Simulation summary

Within HSE06 on r²SCAN geometries, a Zn atom (bonded to 4 O; 2.64 Å from the defect) at an O vacancy holding one H (charge -1; as H on metal; the missing O was bonded to 2 In and 1 Ga; nearest metals Ga at 1.5 Å, In at 1.8 Å, In at 2.3 Å, Zn at 3.1 Å and Zn at 3.2 Å) in a-InGaZnO4 (cooling rate 3 K/ps) (remark: such values missed their lab check; a learned potential made the glass; it may ionize in a larger cell; metals trap two of the electrons, and in HSE06 such forms are almost never as stable as charge +1) is found to have a quadrupole coupling C_Q of ⁶⁷Zn of -22.0 MHz.